First-principles data

- Al2SiO5 [Cmcm]: PBE+D3 energy relative to the P-1 structure 89.73 meV/atom